{"formula": "intermetallic TiFeCo2", "sg": "Pm-3m", "xc": "r2SCAN meta-GGA", "mean atomic volume [Å³ per atom]": 12.4}
{"formula": "cesium indium chromium chloride Cs4InCrCl8", "sg": "Cmmm", "xc": "r2SCAN+U", "mean atomic volume [Å³ per atom]": 34.7}
{"formula": "uranium iridium germanide UIrGe", "sg": "P-62m", "xc": "r2SCAN meta-GGA", "mean atomic volume [Å³ per atom]": 18.6}
{"formula": "rubidium copper bromide Rb2CuBr6", "sg": "C2/c", "xc": "r2SCAN+rVV10", "mass density [g/cm^3]": 3.72, "energy relative to competing phases [meV per atom]": 79, "cohesive energy [eV/atom]": 2.62}
{"formula": "intermetallic ThMnAl", "sg": "Imma", "xc": "r2SCAN meta-GGA", "largest local moment [μ_B]": 3.76, "volume magnetization μ_0M [T]": 0.00, "abs(P(E_F)) [%]": 0.0, "energy change from FM to the most stable non-FM ordering [meV per magnetic atom]": -72}
{"formula": "KAsTe2", "sg": "R-3m", "xc": "r2SCAN+rVV10", "mass density [g/cm^3]": 4.83, "energy relative to competing phases [meV per atom]": 68, "cohesive energy [eV/atom]": 2.72}
{"formula": "intermetallic LaMgRh3Ga", "sg": "P-6m2", "xc": "r2SCAN meta-GGA", "mean atomic volume [Å³ per atom]": 17.9}
{"formula": "potassium sodium indium bromide K2NaInBr4", "sg": "P4/mmm", "xc": "r2SCAN meta-GGA", "mass density [g/cm^3]": 3.25, "energy relative to competing phases [meV per atom]": 40, "cohesive energy [eV/atom]": 2.91}
{"formula": "potassium mercury antimonide KHgSb", "sg": "P63/mmc", "xc": "r2SCAN meta-GGA", "mean atomic volume [Å³ per atom]": 34.6}
{"formula": "Na2Ti2As2O", "sg": "I4/mmm", "xc": "HSE06 hybrid DFT", "calculated smallest direct gap [eV]": 0.62}
{"formula": "sodium cobalt oxide Na4CoO4", "sg": "P-421c", "xc": "r2SCAN meta-GGA", "mass density [g/cm^3]": 3.09, "energy relative to competing phases [meV per atom]": 43, "cohesive energy [eV/atom]": 3.74, "experiment": "Na4CoO4 (triclinic, P-1): density = 2.87 g/cm³ (directly measured, not X-ray density)"}
{"formula": "Mg2RhH6", "sg": "Fm-3m", "xc": "r2SCAN meta-GGA", "ΔH_f [eV/atom]": -0.27}
{"formula": "W2MoTe6", "sg": "Cmcm", "xc": "r2SCAN+rVV10", "magnetic moment [μB per atom]": 0.00}
{"formula": "cesium iron chloride Cs3Fe2Cl9", "sg": "P-3m1", "xc": "r2SCAN+U", "ΔH_f [eV/atom]": -1.64}
{"formula": "ScFe2Si2", "sg": "I4/mmm", "case": "no spin", "xc": "r2SCAN meta-GGA", "ΔH_f [eV/atom]": -0.43}
{"formula": "U2SbN2", "sg": "I4/mmm", "xc": "r2SCAN+rVV10", "ΔH_f [eV/atom]": -1.50}